Simulation summary

hexagonal GaPt$_2$Si$_2$ (space group P6$_3$/mmc, No. 194), (10-10) face
functional: r²SCAN
workfunction: 4.62 eV

Pd7Cu (space group Fm-3m)
functional: PBEsol
magnetic moment: 0.00 Bohr magnetons per atom

beta1-NiZn
functional: r²SCAN
magnetic moment: 0.00 Bohr magnetons per atom

Cs2PbO2 (space group P-1), (01-1) surface
functional: r²SCAN+rVV10
surface energy γ: 0.26 J/m^2

orthorhombic B$_2$MgO$_4$ (space group Pbcn, No. 60)
functional: HSE06
theoretical energy band gap: 7.04 eV

tetragonal AgCdCuS$_4$Si (space group I-4, No. 82), (001) face
functional: r²SCAN
remark: may be polar
surface energy γ: 1.15 J/m^2

NiMnSc2O6 (space group P21/c)
functional: r²SCAN+U+rVV10
formation energy per atom: -2.79 eV/atom

tetragonal BNiTa$_4$ (space group P4/mcc, No. 124), (111) face, non-spin-polarized
functional: r²SCAN
workfunction: 3.84 eV

rhombohedral AgAsS$_2$ (space group R-3, No. 148)
functional: r²SCAN+rVV10
G: 16 GPa
Young's modulus (Y): 41 GPa

rhombohedral Gd$_6$O$_{12}$W (space group R-3, No. 148), (0001) face
functional: r²SCAN
E$_{ads}$(NH$_3$) on a metal or metalloid ion: -0.73 eV

tetragonal BaO$_{12}$Ru$_6$ (space group P4/n, No. 85), neutral O vacancy
functional: r²SCAN
total magnetic moment change ΔM upon vacancy formation: 1.01 μB

FeSb3 (space group Im-3)
functional: r²SCAN
magnetic moment: 0.00 Bohr magnetons per atom

triclinic AgP$_3$Si$_{16}$Sn$_{12}$ (space group P1, No. 1)
functional: r²SCAN
formation energy per atom: 0.14 eV/atom

rhombohedral MoO$_6$Sr$_3$ (space group R-3, No. 148)
functional: r²SCAN+U
theoretical minimum direct energy gap: 2.95 eV

rhombohedral In$_2$MgTe$_4$ (space group R-3m, No. 166)
functional: r²SCAN+rVV10
volume: 33.9 Å³ per atom

Sc5O2 (space group C2/c)
functional: r²SCAN
crystallographic density D$_x$: 3.65 g cm⁻³
E$_{hull}$ (compound itself excluded from the hull): 49 meV/atom
E$_{coh}$: 5.47 eV/atom
electronic DOS g(E$_F$): 0.17 per eV per atom